DFT results

r²SCAN+SOC gives orthorhombic ScYPtGa (Amm2, orthorhombic) a theoretical energy band gap of 0.00 eV. WC predicts that Rh2Pd3 (I4/mmm) has a near-Fermi-level density of states (DOS, window half-width ≈ 0.2 eV) of 1.874 states/eV per atom. DFT (PBEsol) gives monoclinic MgHgTe2 (Cm, monoclinic) a B0 of 39 GPa. PET-MAD-S 1.6 (machine-learned potential) gives Mo2SiC (Imm2) a B0 of 281 GPa. DFT-LDA predicts that tetragonal FeAlGe (P4/nmm, tetragonal) has a near-Fermi-level density of states (DOS, window half-width ≈ 0.2 eV) of 0.594 states/eV per atom, a G_Hill of 83.79 GPa, a Hill-averaged Young's modulus of 211.7 GPa, a second-order elastic constant C11 of 270.1 GPa, a second-order elastic constant C12 of 53.14 GPa and a second-order elastic constant C13 of 101.1 GPa. r²SCAN+D3(BJ) gives Se4O9 (R-3) a formation enthalpy of -0.55 eV per atom. MACE-MPA-0 (machine-learned potential) predicts that orthorhombic In4NAs3 (Amm2, orthorhombic) (biaxially strained by -0.75% in the (001) plane) has a wavenumber of the lowest-lying optical phonon at the Brillouin zone centre (negative if imaginary) of 42.58 cm^-1. MS0 gives orthorhombic LaCuOS (Cmme, orthorhombic) a formation enthalpy of -2.16 eV per atom.